{"formula": "Pd₄Cu₂Au₅", "sg": "C2/m", "xc": "r2SCAN", "nearest-neighbour Pd–Pd distance [Å]": 2.62, "Pd–Cu nearest-neighbor distance [Å]": 2.67, "Pd–Au nearest-neighbor distance [Å]": 2.70}